Computed values

According to an optimally tuned hybrid (PBE-based, with a spin-orbit correction), Zn3In2S6 (space group #156) has a calculated difference between the minimum direct gap and the fundamental gap with the optimally tuned hybrid functional of 0.00 eV.
At the an optimally tuned hybrid (PBE-based, with a spin-orbit correction) level, BaAg2SnS4 (space group #23) shows a calculated difference between the minimum direct gap and the fundamental gap with the optimally tuned hybrid functional of 0.57 eV.